First-principles data

K3HCl2 (space group P-3m1) / r2SCAN+rVV10 / energy above hull 12 meV/atom / cohesive energy 2.90 eV/atom / density 1.88 g/cm³
NaEuSiO4 (space group Pnma) / r2SCAN meta-GGA / energy above hull 0.0 meV/atom / cohesive energy 5.69 eV/atom / density 4.67 g/cm³